## trigonal ordered Ge$_{0.875}$Si$_{0.125}$ in P3m1
GFN1-xTB (tight binding) results
elastic constant C44: 28.21 GPa
Poisson's ratio (Hill average): 0.288
Vickers hardness (empirical estimate): 5.154 GPa
longitudinal speed of sound in a polycrystal: 4.971 km/s
transverse speed of sound in a polycrystal: 2.713 km/s
elastic Debye temperature: 312.2 K

## rhombohedral Mo$_4$NbTaW$_2$ in R$\bar{3}$m
PET-OMat-S (machine-learned potential) results
elastic constant C44: 115.3 GPa

## tetragonal Hf$_2$N$_5$Ti$_2$V in I4/mmm
MACE-MPA-0 (machine-learned potential) results
elastic constant C44: 89.03 GPa
Poisson's ratio (Hill average): 0.292
longitudinal speed of sound in a polycrystal: 6.651 km/s
transverse speed of sound in a polycrystal: 3.607 km/s
elastic Debye temperature: 547.9 K

## rhombohedral GaSeTeTl in R3m
MACE-MPA-0+D3(BJ) (machine-learned potential) results
elastic constant C44: 10.73 GPa
Poisson's ratio (Hill average): 0.272

## trigonal As$_5$Ga$_4$In$_4$Sb$_3$ in P3m1
MACE-MPA-0 (machine-learned potential) results
elastic constant C44: 21.03 GPa
Poisson's ratio (Hill average): 0.296
Vickers hardness (empirical estimate): 3.505 GPa
longitudinal speed of sound in a polycrystal: 3.901 km/s
transverse speed of sound in a polycrystal: 2.100 km/s
elastic Debye temperature: 226.8 K

## InGaSb2N4 in R3m
PET-OMAD-S (machine-learned potential) results
elastic constant C44: 48.67 GPa

## Na4LiF5 in I4/mmm
PET-MAD-S 1.6 (machine-learned potential) results
elastic constant C44: 29.87 GPa

## tetragonal Co$_3$Fe$_4$Pd in P4/mmm
PET-OMat-S (machine-learned potential) results
elastic constant C44: 104.8 GPa

## rhombohedral Be$_3$CdS$_2$Se$_2$ in R3m
PET-OMat-S (machine-learned potential) results
elastic constant C44: 31.01 GPa

## cubic CdSc in Pm$\bar{3}$m, with the lattice vectors of ScAg
PBE results
elastic constant C44: 74.56 GPa
Poisson's ratio (Hill average): 0.325

## tetragonal IrS$_6$Sr$_2$Ti in I4/m
MACE-MPA-0 (machine-learned potential) results
elastic constant C44: 23.71 GPa
Poisson's ratio (Hill average): 0.334
longitudinal speed of sound in a polycrystal: 4.984 km/s
transverse speed of sound in a polycrystal: 2.487 km/s
elastic Debye temperature: 300.9 K

## tetragonal CeLaNiO$_4$ in I4mm
PET-OMat-S (machine-learned potential) results
remark: doubtful: it relaxed to a cell whose proportions differ from the given one's by over 8%
elastic constant C44: 62.52 GPa
Poisson's ratio (Hill average): 0.298
longitudinal speed of sound in a polycrystal: 5.696 km/s
transverse speed of sound in a polycrystal: 3.056 km/s
elastic Debye temperature: 426.1 K